zincblende SiGe, interstitial Zn, ordered alloy, total magnetic moment 0 μB for q = +2 and 1 μB for q = +1 by HSE06 hybrid DFT (remark: such barriers missed their lab check, and real ones can be far lower) → ΔEb for hole capture, q = +1 (classical, from potential energy curves along the configuration coordinate) 0.32 eV, Marcus-theory energy barrier to hole capture, initial charge +1 0.36 eV